Simulation summary

LaNiSb in P63/mmc, No. 194, Bi substitutional on Sb (Bi(Sb)), 1-in-8 replacement
functional: PBEsol
DOS within ~0.4 eV of EF: 0.591 states/eV per atom

SrCuO6I(11-20) surface in P312, No. 149, slab thickness = 5.1 Å
functional: r2SCAN
surface energy: 1.10 J m-2

ScZr3Ru4 in R-3m, No. 166, Nb substitutional on Sc (Nb(Sc)), 1-in-4 replacement
functional: PET-OMAD-S (machine-learned potential)
energy of substitution: 0.76 eV

Zr6In2N in Fm-3m, No. 225
functional: r2SCAN+SOC
remark: doubtful: it includes the strain energy of another functional's geometry
ΔEf: -0.65 eV per atom

ScCd3InO6 in R3m, No. 160, Pb substitutional on In (Pb(In)), 1-in-4 replacement
functional: r2SCAN+rVV10
remark: doubtful: the moment doesn't fit the electron count, so bands are partly filled on this k-mesh
calculated energy gap between occupied and unoccupied states: 0.000 eV

Ta2VC2, (11-20)-oriented slab, thickness: approx. 9 Å, indexing: ordered cell, substitution: Ti for outermost Ta
functional: HSE06
calculated band gap: 0.00 eV

Cs2MnF2Cl4(100) surface in I4/mmm, No. 139, slab thickness = 6.9 Å
functional: PBEsol
surface energy: 0.09 J m-2

NiAg8 in I4/mmm, No. 139
functional: r2SCAN
DOS within ~0.2 eV of EF: 0.316 states/eV per atom

Y3Ni2Si2(100) surface in Immm, No. 71, slab thickness = 8.0 Å
functional: HSE06
WF: 3.40 eV

BaAu2SnS4 in C2221, No. 20, In substitutional on Sn (In(Sn)), 1-in-4 replacement
functional: HSE06
remark: doubtful: it includes the strain energy of another functional's geometry
energy of substitution: 0.62 eV

La2Rh4ZnGa3 in P-4m2, No. 115, Al substitutional on Zn (Al(Zn)), 1-in-4 replacement
functional: r2SCAN+rVV10
DOS within ~0.4 eV of EF: 0.475 states/eV per atom

Hg2CuTi-type Mn2CoGe
functional: MS-PBEl
remark: doubtful
DOS within ~0.4 eV of EF: 0.459 states/eV per atom
spin polarization near the Fermi level: 90.77 %
largest local magnetic moment (spin contribution): 2.984 Bohr magnetons

WIr3Co2, (110)-oriented slab, ≈8-Å-thick layer, indices in the ordered crystal's lattice basis
functional: HSE06
remark: doubtful
WF: 4.76 eV

TaNbC2 in P-1, No. 2, neutral Nb-site vacancy (V(Nb)) (site 1 of 2), vs. pure elements, 32 atoms/cell
functional: PBEsol
E_form: 4.84 eV

Co3Ni4Al7 in P4mm, No. 99
functional: PET-OMat-S (machine-learned potential)
Hill shear modulus: 76.89 GPa
Young's modulus E in the Hill approximation: 199.5 GPa
elastic stiffness c11: 219.7 GPa
elastic stiffness c12: 129.7 GPa
elastic stiffness c13: 143.5 GPa
elastic stiffness c33: 201.7 GPa

antiperovskite MgCo3C in Pm-3m
functional: r2SCAN+rVV10
DOS within ~0.4 eV of EF: 0.614 states/eV per atom
spin polarization near the Fermi level: 3.47 %
largest local magnetic moment (spin contribution): 0.758 Bohr magnetons

Pd3Cu2In in C2/m
functional: HSEsol
DOS within ~0.4 eV of EF: 0.213 states/eV per atom

W4STe7 in P3m1, No. 156, As substitutional on Te (As(Te)) (site 1 of 7), 1-in-28 replacement
functional: r2SCAN
remark: doubtful
total magnetic moment per cell: 0.337 Bohr magnetons
largest local magnetic moment (spin contribution): 0.057 Bohr magnetons

LaRh2SbAs in P4/nmm, (100) surface, 6.6 Å film
functional: r2SCAN
DOS within ~0.2 eV of EF: 0.713 states/eV per atom

Be2CuGaSe4 in I-42m
functional: r2SCAN
calculated max. energy gap near EF: 2.005 eV
calculated energy gap between occupied and unoccupied states: 2.005 eV

KLaGeSe4 in P21, No. 4
functional: HSE06
calculated max. energy gap near EF: 2.655 eV
calculated energy gap between occupied and unoccupied states: 2.655 eV

WRh8, (110)-oriented slab, ~11 Å slab cut parallel to {100} of the cubic parent structure, with Pt occupying the outermost Rh sites
functional: SG4
DOS within ~0.2 eV of EF: 0.940 states/eV per atom

SrCaCuSb in I-4m2
functional: PBEsol
Hill shear modulus: 23.65 GPa
Young's modulus E in the Hill approximation: 59.56 GPa
formation energy referenced to the Fm-3m phases of Sr2CuSb and Ca2CuSb: 13.39 meV atom⁻¹
Poisson's ratio (Hill): 0.259
longitudinal wave speed cL in a polycrystal: 3.873 km s⁻¹
transverse wave speed cT in a polycrystalline solid: 2.209 km s⁻¹

Sc3HfTiN4 in C2/m, No. 12
functional: r2SCAN
mean atomic volume: 12.4 Å³ per atom